Calculated properties

Crystal & Space group & Case & Method & Remark & Volume [Å³ per atom] \\
\hline
PbHfSiO$_5$ & C2/c & - & HSE06 & - & 14 \\
ordered Ge$_{0.75}$Si$_{0.25}$C & P$\bar{6}$m2 & uniaxial strain ∥ [11$\bar{2}$0]: +1% & GFN1-xTB (tight binding) & doubtful: it relaxed to a cell whose proportions differ from the given one's by over 8% & 19 \\
ordered Mg$_{0.5}$Cd$_{0.5}$Se & R$\bar{3}$m & - & PBEsol+D3(BJ) & - & 20 \\
Pd$_3$Te$_8$ & R$\bar{3}$ & uniaxial strain ∥ [0001]: +0.8% & PBEsol & - & 25 \\